{"compound": "the gas-phase dissociative ionization e⁻ + Rh(acac) → Rh⁺ + acac + 2 e⁻", "system": "acac: acetylacetonato", "method": "B2GP-PLYP-D3(BJ)//ωB97X-D3(BJ)", "remark": "not checked against measurements; a ground state's spin is unsure; an atom's spin-orbit lowering may be too small", "thermodynamic threshold (T = 0 K) [eV]": 10.72}
{"compound": "Ni3Sb", "space_group": "Pmmn", "system": "(100) top surface, current in that plane and perpendicular to [001], single crystal with fully diffuse surfaces, with the a axis shorter than b", "method": "r2SCAN + a Boltzmann size-effect model", "remark": "not checked against measurements; its bulk resistivity comes from a calculation that missed its lab check", "resistivity of a 5 nm wide square wire at 295 K [μΩ-cm]": 42.0, "resistivity of a 10 nm wide square wire at 295 K [μΩ-cm]": 28.3, "resistivity of a 20 nm wide square wire at 295 K [μΩ-cm]": 21.4}
{"compound": "SiI₂N(CH₃)₂_ad → SiIN(CH₃)₂_ad + I_ad on TiSi₂(021) (C49 phase, Si termination, axes b > c > a)", "method": "harmonic transition-state theory on optB88-vdW//rev-vdW-DF2", "remark": "the same calculation in rev-vdW-DF2 missed its lab check on barriers", "log10 k_fwd (s⁻¹) at 200 °C": 10.7, "log10 k_fwd (s⁻¹) at 300 °C": 11.0, "log10 k_fwd (s⁻¹) at 400 °C": 11.3, "base-10 logarithm of the per-site reverse rate constant in s⁻¹ at 300 °C and unit coverages": 4.9}
{"compound": "aqueous conversion of [Bi(NH2OH)(H2O)7]³⁺ (dodecahedral, singlet, ligand bound by 1 O on N, protonated at amine N) to [Bi(NH2OH)(H2O)6]³⁺ (pentagonal bipyramidal, singlet, ligand bound by 1 O on N, protonated at amine N)", "system": "balanced by liquid water; ligand, in any protonation state: hydroxylamine", "method": "PBE0-D3(BJ)/SMD//B3LYP-D4 with no outer waters", "remark": "not checked against measurements", "standard Gibbs energy change (ΔG°, 25 °C) [kJ mol⁻¹]": 6.6}
{"compound": "monoclinic gallia", "system": "N(O), on O bonded to 3 Ga at 1.87 Å on average, magnetization 1 μB per cell at charge 0 and 0 μB per cell at charge -1, not the lowest-energy form at charge -1", "method": "HISS", "mass-weighted displacement ΔQ between charge states 0 and -1 [amu^½ Å]": 2.02, "largest atomic displacement between the 0 and -1 charge states [Å]": 0.17}
{"compound": "bare (0001) face of ruthenium", "system": "reaction HfCp(NMe2)3 → C11H22HfN3* + H* (by C-H scission; HfCp(NMe2)3 = (cyclopentadienyl)tris(dimethylamido)hafnium) at a full inhibitor layer of pivalic acid (bound by tBuCOOH → C5H9O2* + ½ H2; 3.8 per nm²), surface cell area 1.57 nm²", "method": "rev-vdW-DF2//r2SCAN+rVV10", "remark": "not checked against measurements; a product has no bond to the surface, and might desorb", "reaction energy before product desorption, relative to the separated reactants [eV]": 0.28}
{"compound": "V_O defect in amorphous In-Zn oxide, In/Zn = 1/5", "system": "150-atom supercell, sample 5, EF at the CBM, referenced to ½O₂", "method": "HSE06 (relaxed in HSE06)", "remark": "a learned potential made the glass; not checked against measurements", "site-minimum formation energy, charge +2 [eV]": 2.15, "site-minimum formation energy, charge 0 [eV]": 2.25}
{"compound": "gas-phase dissociative ionization e⁻ + Si(OMe)3(OCH2CF3) → Si(OMe)2(OCH2CF3) + OCH3⁺ (rearranged) + 2 e⁻", "method": "PBE0-D3(BJ)//ωB97X-D3(BJ)", "remark": "not checked against measurements", "thermodynamic threshold (T = 0 K) [eV]": 12.41}